Relaxed structures from a DFT study of Au on Ta's site at the 1/2⟨111⟩ edge dislocation in Ta (Im-3m)

They can include metastable forms and reference structures, such as a clean host or a free molecule. Learned potentials proposed many of the starting structures, and made any amorphous part.

The defect in the dipole's cell (AuTa413), relaxed in PBEsol with the first 232 atoms held:
414
Lattice="32.7401 0 0 0.522 27.8847 -2.6796 0 0 8.0389" pbc="T T T"
Ta 11.855 17.828 -1.352
Ta 14.636 17.769 -1.359
Ta 6.124 22.392 -1.351
Ta 14.77 22.425 -1.352
Ta 9.01 22.459 -1.354
Ta 11.891 22.471 -1.352
Ta 20.839 26.683 -1.354
Ta 3.021 26.77 -1.357
Ta 6.016 26.922 -1.368
Ta 8.977 27.024 -1.365
Ta 6.289 17.736 -1.341
Ta 9.064 17.816 -1.35
Ta 17.841 26.846 -1.341
Ta 11.919 27.045 -1.347
Ta 14.866 26.98 -1.337
Ta 6.184 5.792 -0.051
Ta 9.29 5.956 -0.074
Ta 5.526 10.532 -0.064
Ta 8.22 10.731 -0.057
Ta 27.271 0.84 -0.009
Ta 24.329 0.877 -0.025
Ta 30.217 0.892 0.003
Ta 0.45 1.016 0.001
Ta 21.366 0.99 -0.026
Ta 18.372 1.148 -0.014
Ta 3.452 1.175 -0.011
Ta 6.456 1.334 -0.024
Ta 15.372 1.312 -0.002
Ta 9.433 1.44 -0.022
Ta 12.394 1.43 0
Ta 24.4 5.441 -0.013
Ta 27.278 5.415 -0.011
Ta 30.16 5.448 -0.01
Ta 0.31 5.53 -0.017
Ta 21.514 5.519 -0.007
Ta 3.221 5.647 -0.031
Ta 18.609 5.633 0.006
Ta 15.654 5.775 0.022
Ta 16.301 10.52 0.037
Ta 13.612 10.721 0.035
Ta 10.917 10.816 -0.008
Ta 8.166 15.443 -0.017
Ta 13.68 15.44 -0.005
Ta 10.923 15.487 -0.01
Ta 8.097 20.133 -0.005
Ta 13.757 20.134 -0.019
Ta 10.927 20.164 -0.012
Ta 5.075 24.625 -0.025
Ta 16.786 24.638 0.001
Ta 8.014 24.724 -0.022
Ta 13.852 24.733 -0.004
Ta 10.933 24.766 -0.014
Ta 12.561 5.95 0.053
Ta 7.46 8.271 1.176
Ta 10.058 8.4 1.231
Ta 26.304 3.124 1.326
Ta 29.222 3.143 1.336
Ta 23.382 3.18 1.318
Ta 32.152 3.226 1.341
Ta 20.44 3.291 1.316
Ta 2.375 3.358 1.334
Ta 17.459 3.445 1.331
Ta 5.379 3.523 1.317
Ta 14.437 3.62 1.349
Ta 8.407 3.675 1.308
Ta 11.422 3.705 1.332
Ta 2.052 7.918 1.29
Ta 4.8 8.064 1.252
Ta 7.261 13.045 1.297
Ta 10 13.134 1.318
Ta 15.557 17.735 1.316
Ta 7.211 17.77 1.335
Ta 9.994 17.827 1.328
Ta 12.784 17.816 1.326
Ta 7.087 22.419 1.327
Ta 15.732 22.398 1.326
Ta 9.971 22.469 1.326
Ta 12.85 22.462 1.329
Ta 1.018 26.662 1.331
Ta 4.022 26.824 1.318
Ta 18.84 26.792 1.334
Ta 15.854 26.941 1.343
Ta 7.006 26.964 1.311
Ta 9.959 27.041 1.319
Ta 12.899 27.032 1.338
Ta 17.931 8 1.388
Ta 15.235 8.176 1.435
Ta 15.479 12.982 1.357
Ta 12.756 13.113 1.352
Ta 12.629 8.385 1.503
Ta 4.202 5.692 2.644
Ta 7.202 5.856 2.614
Ta 10.363 5.958 2.646
Ta 6.424 10.602 2.617
Ta 9.121 10.777 2.63
Ta 28.251 0.848 2.677
Ta 22.357 0.944 2.652
Ta 25.311 0.855 2.658
Ta 31.204 0.927 2.684
Ta 1.449 1.067 2.677
Ta 19.371 1.094 2.661
Ta 4.454 1.229 2.664
Ta 16.371 1.258 2.674
Ta 7.45 1.376 2.654
Ta 13.385 1.398 2.68
Ta 10.42 1.453 2.664
Ta 25.359 5.426 2.667
Ta 28.238 5.42 2.67
Ta 22.477 5.488 2.669
Ta 31.122 5.47 2.668
Ta 1.277 5.566 2.659
Ta 19.581 5.592 2.681
Ta 16.645 5.724 2.694
Ta 13.601 5.907 2.734
Ta 17.199 10.456 2.713
Ta 14.51 10.66 2.716
Ta 11.815 10.803 2.696
Ta 6.336 15.366 2.664
Ta 14.595 15.405 2.675
Ta 9.084 15.467 2.664
Ta 11.843 15.481 2.672
Ta 6.216 20.083 2.682
Ta 9.04 20.15 2.671
Ta 14.699 20.112 2.657
Ta 11.871 20.161 2.666
Ta 3.096 24.533 2.661
Ta 17.771 24.595 2.679
Ta 6.058 24.664 2.655
Ta 8.988 24.746 2.66
Ta 14.828 24.707 2.678
Ta 11.906 24.763 2.67
Ta 8.321 8.349 3.827
Ta 5.696 8.124 3.917
Ta 27.276 3.122 4.009
Ta 21.424 3.248 3.995
Ta 24.357 3.154 4
Ta 30.196 3.165 4.017
Ta 0.395 3.265 4.02
Ta 3.371 3.411 4.008
Ta 18.457 3.39 4.005
Ta 6.389 3.582 3.99
Ta 15.448 3.561 4.022
Ta 9.412 3.696 3.997
Ta 12.428 3.689 4.02
Ta 2.975 7.963 3.957
Ta 10.906 8.393 4.021
Ta 5.456 12.93 3.983
Ta 16.379 12.921 4.033
Ta 8.17 13.087 3.979
Ta 10.92 13.139 4.009
Ta 13.668 13.081 4.038
Ta 8.136 17.797 4.011
Ta 10.925 17.831 4.008
Ta 13.711 17.797 4.004
Ta 5.159 22.36 4.012
Ta 8.049 22.442 4.005
Ta 13.809 22.446 4.009
Ta 16.695 22.367 4.003
Ta 10.931 22.473 4.006
Ta 2.019 26.716 4.007
Ta 19.839 26.737 4.01
Ta 5.021 26.875 3.994
Ta 16.845 26.896 4.022
Ta 7.993 26.998 3.992
Ta 10.939 27.048 4.005
Ta 13.882 27.01 4.021
Ta 18.849 7.953 4.055
Ta 16.126 8.109 4.093
Ta 13.497 8.335 4.184
Ta 26.291 0.843 5.343
Ta 23.344 0.906 5.332
Ta 20.37 1.039 5.337
Ta 17.372 1.202 5.349
Ta 5.456 1.284 5.339
Ta 8.444 1.413 5.335
Ta 26.318 5.417 5.347
Ta 29.198 5.43 5.35
Ta 23.439 5.462 5.347
Ta 32.085 5.498 5.346
Ta 2.246 5.605 5.333
Ta 5.189 5.74 5.317
Ta 8.249 5.922 5.276
Ta 4.627 10.466 5.299
Ta 7.32 10.672 5.3
Ta 10.018 10.806 5.327
Ta 7.25 15.409 5.342
Ta 10.004 15.482 5.346
Ta 12.814 20.15 5.343
Ta 15.638 20.085 5.333
Ta 9.983 20.16 5.349
Ta 4.088 24.581 5.337
Ta 7.038 24.697 5.336
Ta 9.961 24.76 5.342
Ta 29.233 0.866 5.36
Ta 32.195 0.968 5.363
Ta 2.45 1.121 5.352
Ta 11.407 1.449 5.353
Ta 14.378 1.357 5.36
Ta 20.549 5.554 5.356
Ta 17.63 5.677 5.368
Ta 14.644 5.837 5.394
Ta 11.507 5.959 5.377
Ta 15.404 10.589 5.397
Ta 12.712 10.77 5.39
Ta 15.508 15.362 5.352
Ta 12.762 15.465 5.354
Ta 7.156 20.11 5.358
Ta 18.76 24.547 5.355
Ta 15.805 24.675 5.359
Ta 12.879 24.753 5.352
Ta 9.189 8.391 6.52
Ta 3.892 8.011 6.624
Ta 6.586 8.191 6.572
Ta 25.331 3.135 6.682
Ta 28.249 3.129 6.692
Ta 22.405 3.211 6.675
Ta 31.172 3.193 6.699
Ta 1.382 3.31 6.697
Ta 19.451 3.338 6.679
Ta 4.373 3.466 6.682
Ta 16.456 3.501 6.696
Ta 7.401 3.637 6.664
Ta 10.419 3.708 6.684
Ta 13.432 3.663 6.708
Ta 19.771 7.909 6.722
Ta 6.357 12.991 6.659
Ta 14.575 13.037 6.719
Ta 9.083 13.117 6.666
Ta 11.839 13.132 6.7
Ta 17.023 8.051 6.76
Ta 14.357 8.252 6.83
Ta 11.758 8.401 6.805
Ta 25.491 17.115 -1.409
Ta 22.809 17.293 -1.405
Ta 20.107 17.489 -1.389
Ta 17.388 17.65 -1.373
Ta 26.729 21.927 -1.379
Ta 23.575 22.042 -1.401
Ta 20.581 22.207 -1.374
Ta 17.66 22.333 -1.36
Ta 26.804 26.436 -1.358
Ta 23.835 26.526 -1.364
Ta 28.194 17.087 -1.308
Ta 30.88 17.224 -1.324
Ta 0.838 17.426 -1.298
Ta 3.544 17.599 -1.323
Ta 29.966 21.971 -1.274
Ta 33.017 22.15 -1.321
Ta 3.221 22.285 -1.338
Ta 29.767 26.477 -1.338
Ta 32.755 26.607 -1.343
Ta 24.716 19.534 -0.184
Ta 22.083 19.774 -0.097
Ta 19.359 19.932 -0.06
Ta 24.494 10.092 -0.009
Ta 27.282 10.061 -0.012
Ta 30.071 10.095 -0.016
Ta 21.731 10.194 0.003
Ta 32.835 10.199 -0.028
Ta 2.826 10.345 -0.048
Ta 18.999 10.337 0.021
Ta 24.551 14.817 -0.032
Ta 27.287 14.752 -0.013
Ta 30.023 14.815 0.007
Ta 21.829 14.966 -0.036
Ta 32.746 14.964 0.012
Ta 2.709 15.146 0.001
Ta 19.128 15.145 -0.025
Ta 5.426 15.316 -0.012
Ta 16.415 15.312 -0.011
Ta 27.296 19.487 -0.016
Ta 2.49 19.926 0.038
Ta 5.279 20.051 0.007
Ta 16.574 20.054 -0.03
Ta 25.783 24.199 -0.024
Ta 28.8 24.193 0
Ta 22.765 24.322 -0.029
Ta 31.822 24.307 0.007
Ta 2.1 24.48 -0.012
Ta 19.755 24.495 -0.01
Ta 32.505 19.768 0.076
Ta 29.874 19.528 0.163
Ta 26.337 7.726 1.33
Ta 29.169 7.74 1.323
Ta 23.51 7.776 1.338
Ta 31.993 7.806 1.314
Ta 26.367 12.415 1.331
Ta 29.129 12.409 1.322
Ta 23.607 12.48 1.316
Ta 31.874 12.527 1.331
Ta 20.886 12.63 1.331
Ta 1.852 12.688 1.32
Ta 18.18 12.797 1.344
Ta 4.557 12.866 1.308
Ta 26.383 17.088 1.28
Ta 23.701 17.228 1.3
Ta 21.005 17.429 1.277
Ta 4.458 17.65 1.349
Ta 18.301 17.601 1.3
Ta 24.611 21.979 1.254
Ta 21.57 22.16 1.3
Ta 4.193 22.324 1.336
Ta 18.631 22.294 1.315
Ta 27.79 26.434 1.333
Ta 24.826 26.488 1.315
Ta 30.759 26.512 1.342
Ta 21.84 26.627 1.321
Ta 20.7 7.87 1.352
Ta 29.086 17.111 1.382
Ta 31.772 17.289 1.383
Ta 1.738 17.486 1.367
Ta 27.84 21.926 1.354
Ta 31.007 22.032 1.381
Ta 1.268 22.197 1.352
Ta 25.573 19.512 2.493
Ta 1.01 10.243 2.647
Ta 3.728 10.404 2.624
Ta 22.74 14.912 2.645
Ta 20.026 15.084 2.648
Ta 22.975 19.7 2.565
Ta 20.275 19.889 2.605
Ta 17.506 20.018 2.642
Ta 23.773 24.264 2.647
Ta 25.421 10.073 2.669
Ta 28.211 10.061 2.668
Ta 30.995 10.124 2.662
Ta 22.649 10.154 2.679
Ta 19.905 10.285 2.693
Ta 28.215 14.711 2.653
Ta 25.45 14.775 2.655
Ta 30.934 14.854 2.692
Ta 0.914 15.022 2.685
Ta 3.614 15.205 2.677
Ta 17.32 15.259 2.664
Ta 0.669 19.83 2.739
Ta 3.415 19.972 2.705
Ta 26.787 24.18 2.665
Ta 29.804 24.21 2.689
Ta 20.755 24.44 2.664
Ta 32.833 24.368 2.68
Ta 28.152 19.48 2.771
Ta 30.737 19.611 2.816
Ta 25.647 21.927 3.95
Ta 27.281 7.724 4.007
Ta 0.189 7.842 3.989
Ta 21.634 7.835 4.025
Ta 24.45 7.754 4.014
Ta 30.111 7.758 4
Ta 27.283 12.401 4.006
Ta 24.529 12.456 4
Ta 30.037 12.456 4.013
Ta 21.79 12.577 4.006
Ta 32.779 12.579 4.007
Ta 2.753 12.745 3.995
Ta 19.081 12.739 4.019
Au 27.288 17.015 4.005
Ta 24.548 17.171 3.966
Ta 30.029 17.168 4.048
Ta 21.881 17.365 3.959
Ta 2.646 17.545 4.043
Ta 19.199 17.547 3.974
Ta 5.371 17.696 4.024
Ta 16.475 17.695 3.991
Ta 22.555 22.108 3.975
Ta 32.029 22.098 4.043
Ta 2.249 22.243 4.027
Ta 19.601 22.253 3.99
Ta 28.777 26.446 4.019
Ta 25.817 26.453 3.995
Ta 22.84 26.573 3.998
Ta 31.754 26.556 4.02
Ta 32.701 17.36 4.059
Ta 28.93 21.924 4.065
Ta 26.438 19.481 5.239
Ta 23.852 19.619 5.204
Ta 26.353 10.06 5.346
Ta 29.144 10.074 5.345
Ta 31.918 10.158 5.335
Ta 1.921 10.293 5.319
Ta 23.64 14.856 5.322
Ta 20.921 15.023 5.329
Ta 18.224 15.202 5.339
Ta 21.179 19.837 5.278
Ta 18.435 19.976 5.312
Ta 24.781 24.219 5.327
Ta 21.757 24.383 5.338
Ta 23.571 10.121 5.352
Ta 20.816 10.237 5.367
Ta 18.098 10.394 5.388
Ta 26.357 14.712 5.361
Ta 29.123 14.773 5.359
Ta 31.834 14.91 5.369
Ta 1.809 15.084 5.366
Ta 4.52 15.262 5.352
Ta 1.573 19.883 5.412
Ta 4.345 20.014 5.374
Ta 27.797 24.178 5.35
Ta 30.814 24.253 5.371
Ta 1.097 24.425 5.354
Ta 29.015 19.51 5.521
Ta 31.612 19.693 5.454
Ta 25.393 7.738 6.692
Ta 28.225 7.727 6.684
Ta 22.569 7.801 6.701
Ta 31.052 7.781 6.677
Ta 1.123 7.878 6.661
Ta 25.438 12.41 6.69
Ta 28.2 12.415 6.682
Ta 22.694 12.525 6.682
Ta 30.96 12.481 6.697
Ta 0.945 12.634 6.683
Ta 19.98 12.683 6.694
Ta 3.654 12.804 6.671
Ta 17.278 12.858 6.708

The defect in the dipole's cell (AuTa413), relaxed in PBEsol with the first 232 atoms held:
414
Lattice="32.7401 0 0 0.522 27.8847 -2.6796 0 0 8.0389" pbc="T T T"
Ta 25.494 17.116 -1.394
Ta 26.711 21.93 -1.378
Ta 26.803 26.438 -1.357
Ta 23.833 26.528 -1.364
Ta 3.021 26.77 -1.357
Ta 28.187 17.083 -1.33
Ta 30.885 17.22 -1.304
Ta 0.838 17.426 -1.303
Ta 29.965 21.97 -1.281
Ta 33.022 22.151 -1.322
Ta 29.767 26.477 -1.339
Ta 32.755 26.607 -1.344
Ta 24.707 19.549 -0.19
Ta 6.184 5.792 -0.051
Ta 9.29 5.956 -0.074
Ta 5.526 10.532 -0.064
Ta 27.271 0.84 -0.009
Ta 24.329 0.877 -0.025
Ta 30.217 0.892 0.003
Ta 0.45 1.016 0.001
Ta 21.366 0.99 -0.026
Ta 3.452 1.175 -0.011
Ta 24.4 5.441 -0.013
Ta 27.278 5.415 -0.011
Ta 30.16 5.448 -0.01
Ta 0.31 5.53 -0.017
Ta 21.514 5.519 -0.007
Ta 3.221 5.647 -0.031
Ta 18.609 5.633 0.006
Ta 15.654 5.775 0.022
Ta 24.496 10.09 -0.008
Ta 27.282 10.057 -0.012
Ta 30.071 10.093 -0.016
Ta 21.73 10.191 0.004
Ta 32.836 10.195 -0.029
Ta 2.827 10.346 -0.049
Ta 18.999 10.337 0.022
Ta 27.287 14.749 -0.013
Ta 24.538 14.805 -0.042
Ta 30.036 14.803 0.017
Ta 32.749 14.962 0.012
Ta 27.296 19.495 -0.019
Ta 25.784 24.198 -0.024
Ta 28.8 24.193 -0.001
Ta 31.823 24.31 0.005
Ta 2.1 24.481 -0.013
Ta 12.561 5.95 0.053
Ta 32.509 19.768 0.077
Ta 29.882 19.544 0.167
Ta 7.46 8.271 1.176
Ta 10.058 8.4 1.231
Ta 26.304 3.124 1.326
Ta 29.222 3.143 1.336
Ta 23.382 3.18 1.318
Ta 32.152 3.226 1.341
Ta 20.44 3.291 1.316
Ta 2.375 3.358 1.334
Ta 17.459 3.445 1.331
Ta 5.379 3.523 1.317
Ta 14.437 3.62 1.349
Ta 8.407 3.675 1.308
Ta 11.422 3.705 1.332
Ta 26.337 7.727 1.329
Ta 29.168 7.74 1.324
Ta 23.509 7.775 1.338
Ta 31.992 7.807 1.313
Ta 2.052 7.918 1.29
Ta 4.8 8.064 1.252
Ta 26.363 12.407 1.323
Ta 29.122 12.422 1.332
Ta 23.611 12.481 1.321
Ta 31.87 12.525 1.331
Ta 1.853 12.686 1.319
Ta 26.391 17.084 1.301
Ta 24.613 21.978 1.26
Ta 27.791 26.436 1.332
Ta 24.826 26.488 1.315
Ta 30.761 26.514 1.341
Ta 1.018 26.662 1.331
Ta 20.7 7.869 1.353
Ta 17.931 8 1.388
Ta 15.235 8.176 1.435
Ta 29.084 17.113 1.366
Ta 31.781 17.29 1.379
Ta 1.737 17.488 1.371
Ta 27.856 21.93 1.352
Ta 31.011 22.037 1.38
Ta 1.268 22.199 1.351
Ta 12.629 8.385 1.503
Ta 25.575 19.501 2.494
Ta 4.202 5.692 2.644
Ta 7.202 5.856 2.614
Ta 10.363 5.958 2.646
Ta 1.011 10.242 2.645
Ta 3.728 10.404 2.624
Ta 6.424 10.602 2.617
Ta 25.45 14.774 2.645
Ta 23.775 24.265 2.647
Ta 28.251 0.848 2.677
Ta 22.357 0.944 2.652
Ta 25.311 0.855 2.658
Ta 31.204 0.927 2.684
Ta 1.449 1.067 2.677
Ta 4.454 1.229 2.664
Ta 25.359 5.426 2.667
Ta 28.238 5.42 2.67
Ta 22.477 5.488 2.669
Ta 31.122 5.47 2.668
Ta 1.277 5.566 2.659
Ta 19.581 5.592 2.681
Ta 16.645 5.724 2.694
Ta 13.601 5.907 2.734
Ta 25.423 10.071 2.669
Ta 28.213 10.061 2.667
Ta 30.996 10.12 2.661
Ta 22.649 10.151 2.679
Ta 19.905 10.285 2.695
Ta 28.207 14.755 2.678
Ta 30.944 14.846 2.698
Ta 0.909 15.026 2.688
Ta 0.666 19.828 2.743
Ta 26.79 24.183 2.664
Ta 29.805 24.215 2.688
Ta 32.833 24.369 2.678
Ta 28.145 19.488 2.77
Ta 30.743 19.623 2.818
Ta 8.321 8.349 3.827
Ta 5.696 8.124 3.917
Ta 25.653 21.937 3.944
Ta 27.276 3.122 4.009
Ta 21.424 3.248 3.995
Ta 24.357 3.154 4
Ta 30.196 3.165 4.017
Ta 0.395 3.265 4.02
Ta 3.371 3.411 4.008
Ta 18.457 3.39 4.005
Ta 6.389 3.582 3.99
Ta 15.448 3.561 4.022
Ta 9.412 3.696 3.997
Ta 12.428 3.689 4.02
Ta 27.281 7.724 4.008
Ta 0.189 7.84 3.988
Ta 21.633 7.833 4.026
Ta 24.45 7.754 4.015
Ta 30.111 7.757 4.001
Ta 2.975 7.963 3.957
Ta 10.906 8.393 4.021
Ta 24.526 12.447 4
Ta 27.283 12.402 4.006
Ta 30.04 12.447 4.013
Ta 21.789 12.573 4.006
Ta 32.78 12.575 4.008
Ta 2.755 12.745 3.994
Ta 27.288 17.072 4.005
Ta 24.593 17.164 3.961
Ta 32.027 22.1 4.046
Ta 28.777 26.449 4.018
Ta 25.816 26.456 3.996
Ta 22.84 26.574 3.997
Ta 31.755 26.557 4.019
Ta 2.019 26.716 4.007
Ta 18.849 7.953 4.055
Ta 16.126 8.109 4.093
Ta 29.986 17.161 4.052
Ta 32.679 17.36 4.059
Ta 28.924 21.933 4.071
Ta 13.497 8.335 4.184
Ta 26.445 19.487 5.234
Ta 26.291 0.843 5.343
Ta 23.344 0.906 5.332
Ta 20.37 1.039 5.337
Ta 26.318 5.417 5.347
Ta 29.198 5.43 5.35
Ta 23.439 5.462 5.347
Ta 32.085 5.498 5.346
Ta 2.246 5.605 5.333
Ta 5.189 5.74 5.317
Ta 8.249 5.922 5.276
Ta 26.352 10.06 5.348
Ta 29.143 10.073 5.346
Ta 31.918 10.155 5.336
Ta 1.921 10.292 5.318
Ta 4.627 10.466 5.299
Ta 23.631 14.848 5.316
Ta 26.367 14.756 5.335
Ta 24.78 24.224 5.327
Ta 29.233 0.866 5.36
Ta 32.195 0.968 5.363
Ta 2.45 1.121 5.352
Ta 20.549 5.554 5.356
Ta 17.63 5.677 5.368
Ta 14.644 5.837 5.394
Ta 11.507 5.959 5.377
Ta 23.571 10.117 5.355
Ta 20.815 10.236 5.369
Ta 29.124 14.773 5.369
Ta 31.848 14.901 5.376
Ta 1.809 15.088 5.364
Ta 27.793 24.181 5.35
Ta 30.811 24.254 5.37
Ta 1.099 24.425 5.352
Ta 29.014 19.499 5.517
Ta 31.619 19.701 5.46
Ta 9.189 8.391 6.52
Ta 3.892 8.011 6.624
Ta 6.586 8.191 6.572
Ta 25.331 3.135 6.682
Ta 28.249 3.129 6.692
Ta 22.405 3.211 6.675
Ta 31.172 3.193 6.699
Ta 1.382 3.31 6.697
Ta 19.451 3.338 6.679
Ta 4.373 3.466 6.682
Ta 16.456 3.501 6.696
Ta 7.401 3.637 6.664
Ta 10.419 3.708 6.684
Ta 13.432 3.663 6.708
Ta 25.393 7.737 6.691
Ta 28.225 7.728 6.686
Ta 22.569 7.802 6.701
Ta 31.052 7.78 6.677
Ta 1.123 7.877 6.66
Ta 19.771 7.909 6.722
Ta 25.444 12.422 6.681
Ta 28.203 12.407 6.689
Ta 22.698 12.524 6.682
Ta 30.956 12.482 6.692
Ta 0.948 12.629 6.683
Ta 3.656 12.804 6.67
Ta 17.023 8.051 6.76
Ta 14.357 8.252 6.83
Ta 11.758 8.401 6.805
Ta 22.802 17.295 -1.402
Ta 20.106 17.491 -1.394
Ta 17.378 17.655 -1.377
Ta 14.64 17.765 -1.357
Ta 23.567 22.047 -1.4
Ta 20.573 22.21 -1.374
Ta 17.647 22.327 -1.364
Ta 9.022 22.452 -1.35
Ta 20.838 26.682 -1.353
Ta 6.016 26.922 -1.369
Ta 8.979 27.02 -1.367
Ta 3.545 17.599 -1.321
Ta 6.288 17.735 -1.336
Ta 9.073 17.818 -1.346
Ta 11.848 17.794 -1.334
Ta 3.224 22.286 -1.336
Ta 6.127 22.393 -1.346
Ta 14.77 22.426 -1.349
Ta 11.88 22.497 -1.333
Ta 17.84 26.844 -1.341
Ta 11.92 27.045 -1.349
Ta 14.866 26.978 -1.336
Ta 8.22 10.73 -0.056
Ta 22.079 19.776 -0.099
Ta 19.356 19.933 -0.059
Ta 18.371 1.146 -0.013
Ta 6.457 1.332 -0.025
Ta 15.371 1.31 -0.002
Ta 9.434 1.438 -0.023
Ta 12.394 1.429 0
Ta 16.301 10.522 0.037
Ta 13.612 10.721 0.034
Ta 10.917 10.817 -0.007
Ta 21.824 14.965 -0.038
Ta 2.71 15.147 0.001
Ta 19.125 15.148 -0.027
Ta 5.426 15.318 -0.011
Ta 16.421 15.309 -0.006
Ta 8.164 15.444 -0.016
Ta 13.677 15.45 -0.01
Ta 10.919 15.48 -0.004
Ta 2.492 19.928 0.039
Ta 5.284 20.051 0.012
Ta 8.109 20.131 -0.005
Ta 13.769 20.131 0.021
Ta 16.57 20.05 -0.05
Ta 10.925 20.158 -0.015
Ta 22.761 24.323 -0.027
Ta 19.751 24.495 -0.009
Ta 5.078 24.624 -0.024
Ta 16.79 24.644 0.008
Ta 8.017 24.721 -0.021
Ta 13.848 24.721 -0.012
Ta 10.934 24.77 -0.009
Ta 20.883 12.626 1.331
Ta 18.178 12.8 1.345
Ta 4.556 12.866 1.307
Ta 7.262 13.046 1.298
Ta 10 13.135 1.318
Ta 23.695 17.224 1.28
Ta 21.005 17.431 1.281
Ta 18.299 17.602 1.298
Ta 15.549 17.746 1.313
Ta 7.214 17.77 1.338
Ta 10.005 17.836 1.333
Ta 12.785 17.82 1.327
Ta 21.561 22.161 1.301
Ta 4.195 22.324 1.337
Ta 18.62 22.292 1.312
Ta 7.095 22.418 1.33
Ta 12.85 22.448 1.329
Ta 15.715 22.389 1.325
Ta 9.987 22.458 1.328
Ta 21.839 26.626 1.322
Ta 4.023 26.824 1.319
Ta 18.838 26.791 1.335
Ta 15.852 26.942 1.344
Ta 7.009 26.963 1.312
Ta 9.96 27.04 1.319
Ta 12.9 27.026 1.338
Ta 15.478 12.986 1.357
Ta 12.755 13.12 1.351
Ta 4.456 17.651 1.352
Ta 9.122 10.778 2.63
Ta 22.727 14.903 2.639
Ta 20.026 15.089 2.649
Ta 22.97 19.71 2.558
Ta 20.27 19.887 2.604
Ta 17.495 20.015 2.645
Ta 11.859 20.156 2.628
Ta 19.372 1.095 2.662
Ta 16.371 1.258 2.674
Ta 7.45 1.377 2.653
Ta 13.385 1.398 2.68
Ta 10.42 1.452 2.665
Ta 17.199 10.456 2.713
Ta 14.51 10.661 2.715
Ta 11.816 10.803 2.696
Ta 3.614 15.206 2.677
Ta 17.324 15.263 2.665
Ta 6.337 15.367 2.667
Ta 14.598 15.4 2.668
Ta 9.078 15.462 2.66
Ta 11.844 15.49 2.678
Ta 3.416 19.972 2.706
Ta 6.219 20.084 2.684
Ta 9.043 20.146 2.692
Ta 14.7 20.106 2.662
Ta 20.749 24.439 2.665
Ta 3.099 24.532 2.662
Ta 17.766 24.592 2.679
Ta 6.062 24.663 2.655
Ta 11.909 24.75 2.676
Ta 14.826 24.713 2.673
Ta 8.983 24.751 2.654
Ta 19.079 12.74 4.021
Ta 5.456 12.93 3.983
Ta 16.378 12.926 4.034
Ta 8.17 13.086 3.981
Ta 10.919 13.14 4.01
Ta 13.667 13.085 4.038
Ta 21.905 17.365 3.958
Ta 2.639 17.546 4.045
Ta 19.208 17.548 3.97
Ta 5.373 17.695 4.026
Ta 16.468 17.699 3.989
Ta 8.149 17.799 4.016
Ta 10.921 17.826 4.008
Ta 13.718 17.762 3.988
Ta 22.556 22.111 3.972
Ta 2.25 22.243 4.027
Ta 19.595 22.253 3.987
Ta 5.166 22.362 4.013
Ta 8.062 22.437 4.01
Ta 16.683 22.361 4
Ta 10.931 22.472 4.006
Ta 13.821 22.473 3.991
Ta 19.839 26.736 4.012
Ta 5.022 26.875 3.994
Ta 16.844 26.892 4.025
Ta 7.995 26.996 3.994
Ta 10.94 27.045 4.005
Ta 13.881 27.012 4.023
Ta 23.846 19.631 5.202
Ta 5.456 1.284 5.338
Ta 8.445 1.412 5.334
Ta 7.321 10.673 5.3
Ta 10.02 10.807 5.327
Ta 20.925 15.028 5.326
Ta 18.224 15.207 5.338
Ta 7.251 15.411 5.344
Ta 10.008 15.49 5.347
Ta 21.184 19.836 5.273
Ta 18.443 19.974 5.311
Au 12.811 20.143 5.344
Ta 15.672 20.08 5.329
Ta 21.754 24.384 5.339
Ta 4.091 24.58 5.338
Ta 7.043 24.694 5.337
Ta 9.971 24.746 5.341
Ta 17.373 1.204 5.35
Ta 11.407 1.449 5.354
Ta 14.378 1.357 5.359
Ta 18.097 10.395 5.388
Ta 15.404 10.59 5.397
Ta 12.712 10.771 5.39
Ta 4.519 15.263 5.352
Ta 15.504 15.371 5.351
Ta 12.763 15.471 5.354
Ta 1.575 19.88 5.411
Ta 4.345 20.014 5.377
Ta 7.147 20.109 5.361
Ta 9.946 20.155 5.355
Ta 18.754 24.544 5.355
Ta 12.878 24.737 5.352
Ta 15.793 24.663 5.361
Ta 19.98 12.683 6.694
Ta 17.279 12.858 6.707
Ta 6.357 12.991 6.658
Ta 14.576 13.04 6.717
Ta 9.084 13.12 6.665
Ta 11.84 13.135 6.698
